Calculated properties

ScGaO3 (C2/m) by DFT (PBE) (remark: doubtful: it includes the strain energy of another functional's geometry) => ΔEf -2.7 eV atom⁻¹